Simulation summary

[optB88-vdW//rev-vdW-DF2] reaction HMe-amd* → Me-amd* + H* on Ni-terminated δ-Ni2Si(100) (axes b < a < c), HMe-amd: N,N'-dimethylacetamidine, Me-amd: N,N'-dimethylacetamidinate (remark: not checked against measurements): ΔEr (each adsorbed species calculated separately) = 0.10 eV